Simulation summary

We ran optB86b-vdW on tetragonal WFe2Al (space group I4/mmm) and found that its formation energy per atom is -0.3 eV/atom.